First-principles data

formula; space group; theory; density of states within about 0.2 eV of the Fermi level [states/eV per atom]; mean Fermi velocity [10⁵ m/s]
MoIr; P4/mmm; r2SCAN; 0.469; 7.857